{"formula": "Mg4Au3In", "sg": "No. 166", "case": "Mn(Mg) (next to 5 Au, 3 In and 6 Mg), 25% Mn-doped", "xc": "PBEsol+DMFT", "largest lasting magnetic moment of any d shell in the paramagnetic regime [μ_B]": 3.621, "largest equal-time local magnetic moment of any d shell [μ_B]": 3.731}